Simulation summary

Cleavage on the (10-10) plane of titanium diboride in P6/mmm, no. 191 (AlB2-type structure, cut between atomic planes 0.87 Å apart, with B outermost on one side and Ti on the other) was studied in DFT-r2SCAN, where its dangling-bond density of the as-cut surface equals 71.8 per nm² and its longitudinal elastic constant normal to the plane equals 677 GPa.